Computed values

Crystal	System	Functional	Isotropic HFCC for ¹³C [MHz]	Axial component b of the carbon-13 hyperfine tensor (A∥ = a + 2b) [MHz]	net spin within the atom's Voronoi cell [electrons]
cubic diamond (carbon)	rhenium on a lattice site, charge 0, spin 1/2, about D2d symmetry, nucleus: C with 4 C at 1.51 to 1.56 Å, 2.6 Å from the atom with the most spin, mean of 8 alike	PBEsol on HSE06 geometries	11.1	1.43	0.009
4H-carborundum	scandium substituting for silicon next to fluorine substituting for carbon, 4H polytype, charge -1, spin 1/2, on the hexagonal site of Si and the quasi-cubic site of C, about Cs symmetry, nucleus: C with 4 Si at 1.88 to 1.89 Å, 6.36 Å from the atom with the most spin, mean of 2 alike	PBEsol on HSE06 geometries	16.1	0.85	0.012